compound  space group  functional  formation energy [eV/atom]
Mg$_4$SnC$_2$Sb  P$\bar{6}$m2, No. 187  r²SCAN+SOC  0.29
PtNi$_2$Co$_3$  P4/mmm, No. 123  PBEsol  0.03
SrMg$_2$In  F$\bar{4}$3m, No. 216  vdW-DF3-opt2  -0.21
CaNbOsGa  F-43m  PET-MAD-S 1.6+D3(BJ) (machine-learned potential)  -0.06
BiGaO$_3$  Pmc2$_1$, No. 26  r2SCAN  -1.66
Ti$_4$MoPd$_3$  P4/mmm, No. 123  PBEsol  -0.46
PtAl$_4$Si  R$\bar{3}$m, No. 166  OFR2  -0.46
TaRu$_2$  P6$_3$/mmc, No. 194  PBEsol  -0.15